1. zinc-blende InP [F-43m], B on In's site next to interstitial H, charge -1: r²SCAN (remark: such values missed their lab check, which had only other elements; one k-point can split like atoms by about 0.3 eV) P 2p core-electron binding energy shift ΔCEBE referenced to defect-free bulk (initial-state model, mean of 3 atoms at a distance of 2.1 Å from the defect centre) -0.02 eV, In 3d core-electron binding energy shift ΔCEBE referenced to defect-free bulk (initial-state model, mean of 3 atoms at a distance of 3.3 Å from the defect centre) -0.30 eV, initial-state shift in P 2p core-electron binding energy (ΔCEBE) from its perfect-crystal value, for a single atom 3.4 Å from the defect center -0.83 eV, P 2p core-electron binding energy shift ΔCEBE referenced to defect-free bulk (initial-state model, mean of 3 atoms at a distance of 3.9 Å from the defect centre) -0.28 eV, In 3d core-electron binding energy shift ΔCEBE referenced to defect-free bulk (initial-state model, mean of 4 atoms at a distance of 4.2 Å from the defect centre) -0.07 eV, In 3d core-electron binding energy shift ΔCEBE referenced to defect-free bulk (initial-state model, mean of 3 atoms at a distance of 5.1 Å from the defect centre) -0.46 eV